Simulation summary

## reactant complex for gas-phase abstraction from Ga(C2H5)3 by CF3 to give Ga(C2H4)(C2H5)2 and CHF3, doublet
PW6B95-D3(BJ)//ωB97X-D3(BJ) results
remark: not checked against measurements
298 K enthalpy referenced to the isolated reactants: -10.6 kJ mol⁻¹

## product complex of the gas-phase ligand exchange Ti(N(CH3)2)4 + Al(CH3)2Cl → Ti(N(CH3)2)3Cl + Al(N(CH3)2)(CH3)2, singlet
PW6B95-D3(BJ)//ωB97X-D3(BJ) results
remark: not checked against measurements
298 K enthalpy referenced to the isolated reactants: -162.4 kJ mol⁻¹

## an intermediate of the gas-phase ligand exchange TaBr5 + BCl3 → TaBr4Cl + BBrCl2, singlet, with both the old and the new bonds
ωB97M-V//ωB97X-D3(BJ) results
remark: not checked against measurements
298 K enthalpy referenced to the isolated reactants: 1.2 kJ mol⁻¹

## product complex for the gas-phase abstraction reaction W(CH3)6 + NH2 → W(CH2)(CH3)5 + NH3, doublet
PW6B95-D3(BJ)//ωB97X-D3(BJ) results
remark: not checked against measurements; a run didn't converge
298 K enthalpy referenced to the isolated reactants: -78.9 kJ mol⁻¹

## post-reaction complex for the gas-phase ligand metathesis RuCl4 + Al(C2H5)3 → Ru(C2H5)Cl3 + Al(C2H5)2Cl, singlet
ωB97M-V//ωB97X-D3(BJ) results
remark: not checked against measurements; a ground state's spin is unsure
298 K enthalpy referenced to the isolated reactants: -271.9 kJ mol⁻¹

## the reactant complex of the gas-phase abstraction Co(Me-amd)2 + CH3 → Co(CH3NC(CH2)NCH3)(Me-amd) + CH4, quintet; Me-amd: N,N'-dimethylacetamidinate
PBE0-D3(BJ)//ωB97X-D3(BJ) results
remark: not checked against measurements
298 K enthalpy referenced to the isolated reactants: -7.9 kJ mol⁻¹

## gas-phase ligand-exchange intermediate (reactants TiHBr3 + BH3, products TiH2Br2 + BH2Br), singlet, with both the old and the new bonds
PBE0-D3(BJ)//ωB97X-D3(BJ) results
remark: not checked against measurements
298 K enthalpy referenced to the isolated reactants: -107.9 kJ mol⁻¹

## entrance-channel complex of the gas-phase MoBr4 + SiH(CH3)3 → MoHBr3 + SiBr(CH3)3 exchange reaction, triplet
ωB97M-V//ωB97X-D3(BJ) results
remark: not checked against measurements
298 K enthalpy referenced to the isolated reactants: -40.2 kJ mol⁻¹

## the reactant complex of the gas-phase protolysis Ru(acac)2(CO)2 + CH3CH(CH3)OH → Ru(CH3CH(CH3)O)(acac)(CO)2 + Hacac, singlet; Hacac: acetylacetone (enol), acac: acetylacetonate
PW6B95-D3(BJ)//ωB97X-D3(BJ) results
remark: not checked against measurements
298 K enthalpy referenced to the isolated reactants: -31.3 kJ mol⁻¹

## reactant complex of the gas-phase protolysis ScCp2Cl + CH3OH → Sc(CH3O)CpCl + CpH, singlet
PW6B95-D3(BJ)//ωB97X-D3(BJ) results
remark: not checked against measurements
298 K enthalpy referenced to the isolated reactants: -78.7 kJ mol⁻¹

## reactant complex of the gas-phase ligand exchange AlH(CH3CH(CH3)O)(CH3) + BH3 → AlH2(CH3CH(CH3)O) + BH2CH3, singlet
ωB97M-V//ωB97X-D3(BJ) results
remark: not checked against measurements
298 K enthalpy referenced to the isolated reactants: -161.6 kJ mol⁻¹

## an intermediate of the gas-phase reaction Hf(N(CH3)2)3Cp + cyclo[NHSiH2NHSiH2] → Hf(NHSiH2NHSiH2N(CH3)2)(N(CH3)2)2Cp, singlet, with both the old and the new bonds, off the path; second reactant: a molecular model of a silazane ring of two Si; surface modeled: silicon nitride
r²SCAN-D4//ωB97X-D3(BJ) results
remark: not checked against measurements; a structure keeps a stray imaginary mode
298 K enthalpy referenced to the isolated reactants: -50.4 kJ mol⁻¹

## intermediate of the gas-phase ligand exchange Pt(CH3)2(cod) + SiH2I2 → Pt(CH3)(cod)I + SiH2ICH3, singlet, whose only reacting bonds are the old Pt-C and the new Pt-I; cod: 1,5-cyclooctadiene
r²SCAN-D4//ωB97X-D3(BJ) results
remark: not checked against measurements
298 K enthalpy referenced to the isolated reactants: -10.3 kJ mol⁻¹

## gas-phase ligand-exchange intermediate (reactants TiHI3 + BH3, products TiH2I2 + BH2I), singlet, with both the old and the new bonds
r²SCAN-D4//ωB97X-D3(BJ) results
remark: not checked against measurements
298 K enthalpy referenced to the isolated reactants: -106.4 kJ mol⁻¹

## reactant complex of the gas-phase ligand exchange Hf(N(CH3)2)3Cp + Zn(C2H5)2 → Hf(N(CH3)2)2(C2H5)Cp + Zn(N(CH3)2)(C2H5), singlet
PBE0-D3(BJ)//ωB97X-D3(BJ) results
remark: not checked against measurements
298 K enthalpy referenced to the isolated reactants: -35.9 kJ mol⁻¹

## the product complex of the gas-phase ligand exchange AlH(CH3)2 + Al(N(CH3)2)3 → AlH(N(CH3)2)(CH3) + Al(N(CH3)2)2(CH3), singlet
PW6B95-D3(BJ)//ωB97X-D3(BJ) results
remark: not checked against measurements
298 K enthalpy referenced to the isolated reactants: -242.6 kJ mol⁻¹

## reactant complex of the gas-phase ligand exchange Ti(N(CH3)2)2Cl2 + BH3 → TiH(N(CH3)2)Cl2 + BH2N(CH3)2, singlet
r²SCAN-D4//ωB97X-D3(BJ) results
remark: not checked against measurements
298 K enthalpy referenced to the isolated reactants: -67.2 kJ mol⁻¹

## the product complex of the gas-phase protolysis Zr(N(CH3)2)4 + CH3OH → Zr(N(CH3)2)3(CH3O) + HN(CH3)2, singlet
r²SCAN-D4//ωB97X-D3(BJ) results
remark: not checked against measurements
298 K enthalpy referenced to the isolated reactants: -131.7 kJ mol⁻¹

## the product complex of the gas-phase ligand exchange TaHF4 + AlH3 → TaH2F3 + AlH2F, singlet
PBE0-D3(BJ)//ωB97X-D3(BJ) results
remark: not checked against measurements
298 K enthalpy referenced to the isolated reactants: -140.2 kJ mol⁻¹

## an intermediate of the gas-phase oxidative addition RhH(PF3)3 + H2 → RhH3(PF3)3, singlet, with both the old and the new bonds
r²SCAN-D4//ωB97X-D3(BJ) results
remark: not checked against measurements
298 K enthalpy referenced to the isolated reactants: -41.1 kJ mol⁻¹

## reactant complex of the gas-phase ligand exchange Mo((CH3)3CN)2Cl2 + AlH3 → MoH((CH3)3CN)2Cl + AlH2Cl, singlet
ωB97M-V//ωB97X-D3(BJ) results
remark: not checked against measurements
298 K enthalpy referenced to the isolated reactants: -119.0 kJ mol⁻¹

## the reactant complex of the gas-phase protolysis ScBr2Cl + HCl → ScBrCl2 + HBr, singlet
r²SCAN-D4//ωB97X-D3(BJ) results
remark: not checked against measurements
298 K enthalpy referenced to the isolated reactants: -60.1 kJ mol⁻¹

## the reactant complex of the gas-phase ligand exchange MgCp2 + AlCl3 → MgCpCl + AlCpCl2, singlet
ωB97M-V//ωB97X-D3(BJ) results
remark: not checked against measurements
298 K enthalpy referenced to the isolated reactants: -83.5 kJ mol⁻¹

## reactant complex for gas-phase abstraction from RuH2(PF3)4 by NH2 to give RuH(PF3)4 and NH3, doublet
PBE0-D3(BJ)//ωB97X-D3(BJ) results
remark: not checked against measurements
298 K enthalpy referenced to the isolated reactants: -10.4 kJ mol⁻¹